{"formula": "tetragonal Cu2ZnGeTe4", "sg": "I-42m, tetragonal", "xc": "DFT-LDA", "calculated energy gap [eV]": 0.0}
{"formula": "GaAl4P5", "sg": "I-4", "case": "-1.6% biaxial strain in the (001) plane", "xc": "HSE06 hybrid DFT", "calculated energy gap [eV]": 2.2}
{"formula": "rhombohedral ZnGeO3", "sg": "R-3c, rhombohedral", "xc": "HSE06@PBE", "calculated energy gap [eV]": 3.4}
{"formula": "monoclinic Zn2As2O7", "sg": "C2/m, monoclinic", "xc": "PBEsol0", "calculated energy gap [eV]": 4.6}
{"formula": "orthorhombic VCrB2", "sg": "Amm2, orthorhombic", "xc": "HSE12s", "calculated energy gap [eV]": 0.0}
{"formula": "hexagonal HfAgSi", "sg": "P-6m2, hexagonal", "xc": "HSE06 hybrid DFT", "calculated energy gap [eV]": 0.0}
{"formula": "trigonal Sn4TiS4Se6", "sg": "P3m1, trigonal", "case": "at 2 GPa", "xc": "CAM-B3LYP", "calculated energy gap [eV]": 3.3}
{"formula": "cubic Mg2LiAg", "sg": "Fm-3m, cubic", "case": "on the lattice of Mg2PtAg", "xc": "r2SCAN+rVV10", "calculated energy gap [eV]": 0.0}
{"formula": "rhombohedral MgCdSSe", "sg": "R3m, rhombohedral", "case": "-2.25% biaxial strain in the (0001) plane, other dimensions held", "xc": "PBEsol+D3", "calculated energy gap [eV]": 1.4}
{"formula": "trigonal Ta2WV2C5", "sg": "P3m1, trigonal", "xc": "HSE06 hybrid DFT", "calculated energy gap [eV]": 0.0}
{"formula": "orthorhombic InAl4As3P2", "sg": "Imm2, orthorhombic", "xc": "HSE06 hybrid DFT", "calculated energy gap [eV]": 1.9}
{"formula": "MoNb2N3", "sg": "P63/mmc", "xc": "HISS", "calculated energy gap [eV]": 0.0}
{"formula": "orthorhombic Sr2MgSb2", "sg": "Cmc21, orthorhombic", "case": "-0.8% uniaxial strain along [001]", "xc": "r2SCAN meta-GGA", "calculated energy gap [eV]": 1.2}
{"formula": "Cs2SnS2O8", "sg": "R-3m", "xc": "DFT-LDA", "calculated energy gap [eV]": 3.8}
{"formula": "MoVFeAl", "sg": "P4mm", "case": "on the lattice of MoMnFeAl", "xc": "r2SCAN meta-GGA", "calculated energy gap [eV]": 0.0}
{"formula": "RbTlAu2I4", "sg": "I222", "xc": "r2SCAN0", "calculated energy gap [eV]": 4.5}
{"formula": "cubic LuSc3N4", "sg": "P-43m, cubic", "xc": "DFT-LDA", "calculated energy gap [eV]": 2.2}
{"formula": "SnSi2", "sg": "I-4m2", "case": "+2% biaxial strain in the (001) plane", "xc": "GGA-PBEsol", "remark": "doubtful: the gap is so narrow that the bands may be crossed or inverted", "calculated energy gap [eV]": 0.1}
{"formula": "Mo2Al2C", "sg": "P63/mmc", "xc": "HSE06 hybrid DFT", "calculated energy gap [eV]": 0.0}
{"formula": "orthorhombic ordered NbW0.5Mo1.5", "sg": "Cmm2, orthorhombic", "xc": "HSE06 hybrid DFT", "calculated energy gap [eV]": 0.0}
{"formula": "monoclinic ordered Al0.5Sc0.5N", "sg": "C2/m, monoclinic", "xc": "RS-DDH", "calculated energy gap [eV]": 1.9}
{"formula": "hexagonal Ge2Bi2Te5", "sg": "P-3m1", "xc": "GW (G₀W₀@HSE06)", "calculated energy gap [eV]": 1.0}
{"formula": "B11 TiAu", "xc": "HSE03", "calculated energy gap [eV]": 0.0}
{"formula": "orthorhombic WAl2", "sg": "Cmcm, orthorhombic", "xc": "HSEsol", "calculated energy gap [eV]": 0.0}